Simulation summary

Within DFT-r2SCAN, an O atom (bonded to 1 In and 2 Ga; 2.30 Å from the defect) at an O vacancy holding two H (charge 0; as two H on metals; the missing O was bonded to 3 In and 1 Ga; nearest metals Ga at 1.7 Å, In at 2.1 Å, In at 2.3 Å, In at 2.6 Å and Zn at 3.4 Å) in a-InGaZnO4 (remark: such values missed their lab check; a learned potential made the glass) is found to have a NQCC C_Q for ¹⁷O of 6.26 MHz and an asymmetry parameter η of the electric field gradient tensor of 0.15.